Calculated properties

We ran RPBE//rev-vdW-DF2 on a cyclo[CH(SiH3)CHCHCHCH] adsorbate on IrSi(011) with Si termination (axes b < a < c) (remark: the same calculation in rev-vdW-DF2 missed its lab check; some starts fell apart, so it may be short-lived) and found that its adsorption energy E_ads (negative = bound) is -0.45 eV and its formation energy referenced to gas-phase SiH4, CH4 and H2 is 6.23 eV.
When tetragonal barium titanate (BaTiO3) (P4mm) (tetragonal perovskite structure, in shear on (010) along [001], other stresses relaxed) is calculated with GGA-PBEsol (remark: in r2SCAN the structure is unstable, or nearly so, even before it's strained), the true shear stress at a shear strain of 12.2% is 9.97 GPa, the true shear stress at a shear strain of 14% is 10.4 GPa, the true shear stress at a shear strain of 15.8% is 10.2 GPa and the true shear stress at a shear strain of 17.5% is 9.30 GPa.
We ran r²SCAN on amorphous In2O3 (remark: a learned potential made the glass) and found that its mean In–O bond length is 2.179 Å, its mean In coordination number is 5.50 and its mean O coordination number is 3.67.
When an In atom (bonded to 5 O; 2.74 Å from the defect) at interstitial H (charge -1; as a hydroxyl; nearest metals Ga at 2.5 Å, Ga at 2.7 Å, In at 2.7 Å, Ga at 3.3 Å and Zn at 3.3 Å) in amorphous InGaZnO4 with a low mass density of 5.24 g cm⁻³ is calculated with HSE06 on r2SCAN geometries (remark: such values missed their lab check, which had only other elements; a learned potential made the glass; metals trap two of the electrons, and in HSE06 such forms are almost never as stable as charge +1; includes a lasting rearrangement of the glass), the nuclear quadrupole interaction constant C_Q(¹¹⁵In) is 196 MHz.